We ran DFT (r2SCAN) on an In atom (neighbours O at 2.06, 2.07, 2.12, 2.17, 2.34 and 2.55 Å; nearest metal Ga at 2.89 Å; 3.3 Å from the defect) at interstitial H (charge 0; as H on metal; nearest metals Zn at 1.8 Å, Zn at 2.3 Å, In at 3.2 Å, Ga at 3.2 Å and In at 3.3 Å) in amorphous InGaZnO4 (remark: a learned potential made the glass; the structure isn't a minimum in HSE06; this method's Ga and In couplings were 30 to 70% too small in two measured radicals; the isotropic part lacks core polarization; this form is never the stable one in HSE06) and found that its isotropic hyperfine parameter a for In-115 is -15.5 MHz, its ¹¹⁵In HFCC (smallest-magnitude principal component) is -15.1 MHz, its ¹¹⁵In HFCC (intermediate-magnitude principal component) is -15.5 MHz and its ¹¹⁵In HFCC (largest-magnitude principal component) is -15.8 MHz.